With r²SCAN+rVV10, we obtain for the reaction BH3(g) → BH2* + H* (dissociative adsorption) at two neighbouring rebonded atoms at a step's foot (bare Si and bare Si) on bare Si(001)-(2×1) surface with rebonded SB steps (4.73 nm² slab cell) (remark: not checked against measurements; other bonds change too; the steps were kept buckled, though a level form with spins is lower in some methods) an adsorption energy prior to reaction, negative for binding of -1.54 eV.
Calculations on the gas-phase dissociative electron attachment e⁻ + BMe(NMe3) → B(NMe3) + CH3⁻ with B2GP-PLYP-D3(BJ)//ωB97X-D3(BJ) (remark: not checked against measurements) yield a thermochemical threshold at 0 K of 3.52 eV.